Within r²SCAN+U+rVV10, CsPbCrCl6 (P312) is found to have an electron mass (in the ab plane) of 22 m_e and an electron mass (along c) of 20 m_e.

Within r²SCAN+U, Cu2 Fe3 Nb1 O24 P6 (P1, #1) is found to have an electron mass (at 12° from a) of 19 m_e.

Cu1 F8 Hg2 Na1 (Cmmm, #65) was studied in r²SCAN, where its electron mass (along b) equals 2.5 m_e and its electron mass (along a) equals 3.0 m_e.

Al2 Mg1 O6 V1 (P1, #1) was studied in r²SCAN+U, where its electron mass (at 6° from a) equals 3.3 m_e, its electron mass (at 16° from [011]) equals 15 m_e and its electron mass (at 23° from [01−1]) equals 21 m_e.

Co1 Cu1 Mn1 O4 (P4122, #91) was studied in r²SCAN+U, where its electron mass (in the ab plane) equals 1.4 m_e and its electron mass (along c) equals 0.88 m_e.

Ag2 H1 Na3 O14 P4 (P-1, #2) was studied in r²SCAN, where its electron mass (along [110]) equals 4.5 m_e.

Ca2SnS4 (Cmmm) was studied in r²SCAN+rVV10, where its electron mass (along c) equals 0.25 m_e, its electron mass (along b) equals 0.38 m_e and its electron mass (along a) equals 0.43 m_e.

CsSrI3 (Cmcm) was studied in r²SCAN+rVV10, where its electron mass (along a) equals 0.36 m_e, its electron mass (along b) equals 0.66 m_e and its electron mass (along c) equals 1.5 m_e.

Within r²SCAN+rVV10, Cd2 Po1 Se1 (P-4m2, #115) is found to have an electron mass (in the ab plane) of 0.030 m_e and an electron mass (along c) of 0.047 m_e.

C19H17NS (P-1, #2) was studied in r²SCAN+rVV10, where its electron mass (at 16° from the normal to the ab plane) equals 1.7 m_e, its electron mass (at 12° from a) equals 3.4 m_e and its electron mass (at 11° from the normal to the ac plane) equals 7.7 m_e.

As1 Cs1 (P-62m, #189) was studied in r²SCAN+rVV10, where its electron mass (in the ab plane) equals 1.2 m_e and its electron mass (along c) equals 1.4 m_e.

Within r²SCAN+rVV10, lanthanum(III) selenide (La2Se3) (Pnma, #62) is found to have an electron mass (along b) of 0.49 m_e, an electron mass (along c) of 0.55 m_e and an electron mass (along a) of 0.70 m_e.

Within r²SCAN+rVV10, Ga2 Ge1 Se6 (C2/c, #15) is found to have an electron mass (at 24° from [101]) of 0.75 m_e, an electron mass (at 15° from [10−1]) of 1.4 m_e and an electron mass (along b) of 2.3 m_e.

La2MgMoO6 (P-1) was studied in r²SCAN+U, where its electron mass (at 2° from a) equals 1.7 m_e and its electron mass (along b) equals 2.8 m_e.

Within r²SCAN+rVV10, Ag1 Fr5 O2 Te1 (P4/mmm, #123) is found to have an electron mass (in the ab plane) of 0.53 m_e and an electron mass (along c) of 0.33 m_e.

Cr1 In1 Mo2 O8 (P-3m1, #164) was studied in r²SCAN+U, where its electron mass (in the ab plane) equals 1.4 m_e and its electron mass (along c) equals 22 m_e.